DFT results

Within r2SCAN+rVV10, Fd-3m ZnCr2O4(100) on C2/m Ga2O3(100) is found to have a separation work of 1.37 J m-2, a minimum atom–atom distance between film and substrate of 1.91 Å and an interface dipole potential step ΔV of -0.404 eV.